DFT results

Crystal	Functional	Shear modulus μ [GPa]	E-modulus [GPa]	expt.
andalusite (Al2SiO5)	DFT-r2SCAN	98	243	shear modulus = 99.01 GPa (andalusite, single crystal, 298 K, Hill average from single-crystal elastic constants, Brillouin scattering); Al2SiO5 (sillimanite, Pnma): Young's modulus = 236 GPa (single crystal, isotropic average)